First-principles data

We ran DFT-r2SCAN on an O atom (bonded to 4 Zn; 3.82 Å from the defect) at interstitial H (charge -1; as a hydroxyl; nearest metals Zn at 2.5 Å, Ga at 2.7 Å, Zn at 2.7 Å, In at 2.9 Å and In at 2.9 Å) in amorphous In-Ga-Zn oxide (In:Ga:Zn = 2:1:3) (remark: such values missed their lab check; a learned potential made the glass; it may ionize in a larger cell; metals trap two of the electrons, and in HSE06 such forms are almost never as stable as charge +1; includes a lasting rearrangement of the glass) and found that its quadrupole coupling C_Q of ¹⁷O is -1.39 MHz and its field-gradient asymmetry η is 0.17.
We ran rev-vdW-DF2 on an ordered monolayer of the carboxylic acid C11H5F17O2 (R-COOH → RCOO* + ½ H2, R = 1H,1H,2H,2H-perfluorodecyl) on clean copper (110) surface (Γ = 3.19 molecules nm⁻², 2/cell) (remark: not checked against measurements; a thicker slab binds a little more weakly) and found that its reaction energy per molecule (from the uncoated surface and the gas, negative if favourable) is -1.67 eV and its reaction energy per area (from the uncoated surface and the gas, negative if favourable) is -5.3 eV/nm².
We ran rev-vdW-DF2 on Co/Si-terminated CoSi2(110) with F in a subsurface interstitial position (most favorable subsurface site in the 2.15–4.3 Å depth range for the most weakly adsorbed atom at a coverage of 4.9 F atoms per nm² (4 per supercell), the rest left on the surface) (remark: this method missed its lab check on pure metals; metastable, as a structure with another adatom moved lies lower) and found that its energy relative to F on the surface is 3.24 eV.
We ran r2SCAN+rVV10 + transition-state theory with a kT/h prefactor on missing O atom near the interface of an Al2SiO5 film on GaN(0001) (0.8 Å into the amorphous Al2SiO5 from interface 1, the Ga face, (0001), of GaN against Al2SiO5, total charge 0, reaction: the O vacancy + H2 → 2 H on its cations) (remark: one path at one site in one model; the reactants have a lower arrangement; not checked against measurements) and found that its log10 of the zero-point-corrected forward rate per second (at 125 °C) is 9.0 and its log10 of the zero-point-corrected forward rate per second (at 400 °C) is 10.8.
We ran r2SCAN+rVV10 on rescaled PBEsol geometries on the ledge along [1-12] on the (110)-oriented surface of cubic Rh (space group Fm-3m) (non-reconstructed (5 3 -1) vicinal slab, 1 ML step height, 4.4 Å terrace width) (remark: this method missed its lab check; run without spin, though a magnetic state lies lower) and found that its step formation energy per period is 332 meV and its step formation energy per length is 71.5 meV/Å.
When initially bare hexagonal La2O3(0001), after replacing 5.8 O per nm² by 2 Cl each (1.20 nm² cell) is calculated with r2SCAN+rVV10 (remark: a rebuilt layer, which a real surface needn't reach), the number of broken back bonds in the cell is 18.
When gaseous Rh(NMe2)2 (name: bis(dimethylamido)rhodium) is calculated with G0W0@ωB97X-D3(BJ)//ωB97X-D3(BJ) (remark: not checked against measurements), the binding energy of occupied level 13 (counted from the highest, with levels of like energy grouped) is 13.0 eV, the binding energy of occupied level 14 (counted from the highest, with levels of like energy grouped) is 13.7 eV, the binding energy of occupied level 15 (counted from the highest, with levels of like energy grouped) is 14.9 eV, the binding energy of occupied level 16 (counted from the highest, with levels of like energy grouped) is 15.3 eV, the binding energy of occupied level 17 (counted from the highest, with levels of like energy grouped) is 15.4 eV and the binding energy of occupied level 18 (counted from the highest, with levels of like energy grouped) is 15.9 eV.
We ran DFT-r2SCAN on an O atom (bonded to 1 In, 1 Ga and 1 Zn; 2.36 Å from the defect) at interstitial H (charge -1; as H on metal; nearest metals Zn at 1.6 Å, Ga at 1.7 Å, Zn at 3.0 Å, Ga at 3.2 Å and In at 3.3 Å) in non-crystalline InGaZnO4 formed by cooling at 3 kelvin per picosecond (remark: not checked against measurements; a learned potential made the glass; usually not the lowest form at this charge; without the cell's charged background, about 0.2 eV higher per unit of positive charge; with the core hole its sign may differ) and found that its initial-state O 1s binding-energy shift (relative to its element's mean in the defect-free film) is -0.67 eV and its initial-state O 1s binding-energy shift (relative to the same atom without the defect) is -0.49 eV.
We ran PBEsol ΔSCF on HSE06 geometries on an N atom (bonded to 1 Ge at 1.89 Å and 3 Ga at 1.91 to 1.98 Å; bonded to the added Ge; 1.6 Å into the GaN from the interface at the Ga face (0001) of GaN) at a Ga dangling bond (backed by three N) with Ge in place of the Ga (charge +1; spin moment 1 μB; 0.7 Å into the GaN from the interface at the Ga face (0001) of GaN) in a stack of GaN with SiO2 films on its polar faces (remark: atoms' shifts narrowly missed their lab check; one small model of the interface) and found that its initial-state part of the N 1s shift (relative to the same atom without the defect) is 1.13 eV and its final-state (screening) part of the N 1s shift (relative to the same atom without the defect) is -0.19 eV.
When H loss from cyclo[CCH2CH2CHCHCH2CH2CH]* to the surface, giving cyclo[CCCH2CH2CHCHCH2CH2]* + H*, on Ir(100) is calculated with rev-vdW-DF2 (remark: this method missed its lab check), the activation barrier from the adsorbed reactant is 0.12 eV.
When a shorted capacitor of wurtzite AlN (0001) between Pt(111) electrodes (8 cation planes thick, fcc Pt strained to fit the film, abrupt single-domain model, with 1 N added for each outermost cation at its top interface, polarized away from the top interface) is calculated with LDA on r2SCAN+rVV10 geometries (remark: not checked against measurements; an electrode reconstructed; an electrode reconstructed in the reference capacitor), the shift of the top interface's electron barrier from the stoichiometric interface's is 0.49 eV.
When a Si atom (bonded to 4 O at 1.58 to 1.84 Å; 3.2 Å from the defect's centre; 5.9 Å into the amorphous SiO2 from the other interface) at an O vacancy (charge +2; 4.6 Å into the amorphous SiO2 from the interface) in a stack of SiO2 on 4H-SiC(1-100) is calculated with r2SCAN ΔSCF on HSE06 geometries (remark: atoms' shifts narrowly missed their lab check; one small model of the interface; atoms move off their sites; a final state kept from drawing electrons into an empty level; the frozen core made Si's shifts 12% too large in test molecules; includes this model's interface dipole; not converged with the cell's size), the core-level Si 2p binding-energy shift (relative to the mean line inside the 4H-SiC without the defect) is 4.84 eV.
When the bimolecular gas-phase insertion step SiF2 + IrCl3 → Ir(SiClF2)Cl2 is calculated with CCSD(T)//ωB97X-D3(BJ) (remark: the same calculation in ωB97M-V missed its lab check on transition metals' reaction enthalpies; a large T1 diagnostic; strong spin-orbit coupling is left out), the reaction enthalpy at 298 K is -314.3 kJ/mol.
We ran B3LYP-D4/C-PCM on the aqueous oxidation of the Ge-Ge bond of Ge(OGeH3)(GeH3)2-GeH3 (a cluster model of germanium under its native oxide) by HO2⁻ (stepwise oxidative pathway, 1 M etchant, 3 added explicit waters) (remark: this method missed its lab check; ωB97M-V's barriers for Ge and SiGe are far above those from measured etch rates) and found that its Gibbs energy rise at 25 °C (between the two points that set ωB97M-V's barrier) is 69.1 kJ/mol.
When a surface Ga atom (bonded to 3 O, and to N of the adsorbate; level with the adsorbate-free surface's top heavy atom; one of 2 alike) beside the adsorbed product of the step Hf(NMe2)4 → Hf(NMe2)3* + NMe2* on β-Ga2O3 (010) surface without adsorbates (θ = 0.73 nm⁻²) is calculated with PBEsol ΔSCF on r2SCAN+rVV10 geometries (remark: its lab check passed, but had no case like this; the surface is metastable, as it has a lower form; the product may have lower forms), the core-level Ga 2p3/2 binding-energy shift (relative to the substrate's own line) is -0.28 eV.
We ran HSE06 on r2SCAN geometries on an O atom (bonded to 1 Ga and 3 Zn at 1.81 to 2.21 Å) in amorphous oxide of Ga and Zn in the atomic ratio 1:2 (defect-free quenched configuration #4) (remark: such values missed their lab check; a learned potential made the glass) and found that its quadrupole coupling C_Q of ¹⁷O is -3.47 MHz.
When a vertically stacked bilayer of SnSSe over SnSe2 (SnSSe ordered Se-Sn-S from below) in AbC AbC stacking (stacking order: bottom → top, anions: uppercase, in-plane lattices: strained to match) is calculated with rev-vdW-DF2 (remark: not checked against measurements), the electrostatic potential step (vacuum above minus below) is -333.8 mV, the interlayer shear mode of rigid layers is 18.9 cm-1 and the interlayer breathing mode of rigid layers is 27.6 cm-1.
When the ligand transfer O* + SO2Cl2 → O-SO2Cl* + Cl*, which hands Cl to a top Hf atom (originally bonded to 6 O) on clean (-111) facet of m-HfO2 (periodic surface cell, 1.31 nm² in area) is calculated with RPBE//r2SCAN+rVV10 (remark: not checked against measurements; the barrier may be largely the molecule's release from another site; the ligand ends on another atom), the activation barrier (from the adsorbed state) is 0.68 eV, the transition-state energy (relative to the separated reactants) is 0.94 eV and the reverse barrier is 1.74 eV.
We ran optB86b-vdW on a bilayer of HfSSe (S-Hf-Se from the bottom) on HfSSe (Se-Hf-S from the bottom) midway between AcB CaB and AcB AbC stacking (sites lettered from the bottom, anions in capitals) (remark: not checked against measurements; sensitive to the choice of valence shells) and found that its energy relative to AcB CaB stacking is 11.98 meV per unit cell and its interlayer spacing between the facing atomic planes is 3.112 Å.
When Mg-doped polar orthorhombic Hf0.75Zr0.25O2 (Pca2₁) with Mg on 3.12% of cation sites and charge-compensating vacancies on 1.56% of O sites (relaxed lattice parameters and positions (zero stress), one Hf23Zr8MgO63 SQS, no configurational averaging) is calculated with r2SCAN+rVV10, the volume per cation site is 33.29 Å³ and the mean polar displacement of the anions from their fluorite sites is 0.275 Å.
When the formation of CH2CHCH2* and H* from CH3CHCH2* on the Al/Rh-terminated RhAl(110) slab with Al(CH3) preadsorbed at a surface density of 5.9 nm⁻² (slab area 1.01 × 10⁻¹⁴ cm² per cell) is calculated with r2SCAN+rVV10//rev-vdW-DF2 (remark: not checked against measurements; the surface itself rearranges; an adsorbed state may be short-lived), the reaction energy (each species adsorbed separately) is 1.22 eV.
We ran r2SCAN+rVV10 on the reaction H* → H(g) (desorption of a radical) at a surface N adatom on N-adatom 2×2 surface of InN(0001), covered with H (slab model with a 1.30 nm² lateral cell) (remark: not checked against measurements) and found that its desorption energy is 4.76 eV.
We ran r2SCAN+rVV10 on CO on clean monoclinic ZrO2(001) (non-dissociative adsorption, θ = 0.93 nm⁻²) (remark: the surface is metastable, as it has a lower form; a bond of the surface opens) and found that its net Bader charge on the adsorbate is -0.08 e and its vacuum level shift on adsorption is 0.25 eV.
When gaseous SiMe2(NEtMe) (name: (ethylmethylamido)dimethylsilicon) is calculated with binary-encounter-Bethe (BEB) theory on G0W0 levels//ωB97X-D3(BJ) (remark: not checked against measurements), the total electron-impact ionization cross section at 50 eV is 21.0 Å², the total electron-impact ionization cross section at 70 eV is 21.8 Å², the total electron-impact ionization cross section at 100 eV is 20.9 Å², the total electron-impact ionization cross section at 200 eV is 16.2 Å², the total electron-impact ionization cross section at 500 eV is 9.35 Å² and the total electron-impact ionization cross section at 1000 eV is 5.62 Å².